We ran SCAN on Mo2O8Zr (space group C2/c) (remark: doubtful: it includes the strain energy of another functional's geometry) and found that its heat of formation is -2.60 eV atom⁻¹.